With HSE06, we obtain for oxygen vacancy (V_O) close to the interface between amorphous HfO2 and amorphous InGaZn4O7 (site in the amorphous HfO2 film, 0.2 Å off interface 1, bonds to 2 hafnium and 1 zinc) (remark: one site in one model; one charge is only metastable; the defect moves or rebonds away from this site; includes a wider rearrangement of the stack; not converged with the cell's size; a lower structure may be missing; this method missed its lab check; includes rebonding) a vertical CTL (+1 → +2) referenced to the VBM of a-InGaZn4O7 of 2.14 eV and a mass-weighted displacement ΔQ between charge states +2 and +1 of 22.4 amu^½ Å.